Simulation summary

When Ti5Co2ZnC5 (titanium cobalt zinc carbide) (space group P4/mmm) is calculated with PBEsol, the incompressibility is 227 GPa. We ran r2SCAN+U+rVV10 on CsFe12Si16O48 (space group P2) and found that its incompressibility is 57 GPa. When Hg2Cd3SeS4 (space group I-4m2) is calculated with r2SCAN+rVV10, the incompressibility is 59 GPa. We ran r2SCAN+U on NiMnO2 (space group Pnnm) and found that its incompressibility is 176 GPa. When Sc2BiTe (scandium bismuth telluride) (space group P63/mmc) is calculated with r2SCAN, the incompressibility is 63 GPa. When Pd4In3Ge (palladium indium germanide) (space group Im-3m) is calculated with r2SCAN, the incompressibility is 128 GPa. When BiGaO3 (bismuth gallium oxide) (space group Pmc21) is calculated with r2SCAN, the incompressibility is 104 GPa. When intermetallic Li26AgBi9 (space group P63/mcm) is calculated with r2SCAN+rVV10, the incompressibility is 28 GPa. When SrCu3O4 (strontium copper oxide) (space group Pm-3n) is calculated with r2SCAN+U, the incompressibility is 154 GPa. We ran r2SCAN on KTa50Te10 (potassium tantalum telluride) (space group I4/m) and found that its incompressibility is 45 GPa. When Cd2Zn5Fe2S10 (cadmium zinc iron sulfide) (space group P-4) is calculated with r2SCAN+rVV10, the incompressibility is 58 GPa. We ran r2SCAN+U on CoO (space group P42/mmc) and found that its incompressibility is 142 GPa. Experiment gives CoO (rock salt, Fm-3m) a bulk modulus of 177.68 GPa (single crystal, 303 K, isothermal, Hill average, ultrasonic pulse). When KNaHgGe (space group P21/m) is calculated with r2SCAN+rVV10, the incompressibility is 21 GPa. When V2Mn2C3 (vanadium manganese carbide) (space group R-3m) is calculated with PBEsol, the incompressibility is 262 GPa. When MnCoB2 (manganese cobalt boride) (space group Pmc21) is calculated with r2SCAN, the incompressibility is 256 GPa. We ran r2SCAN on intermetallic HfTi2Ni9 (space group P63/mmc) and found that its incompressibility is 208 GPa.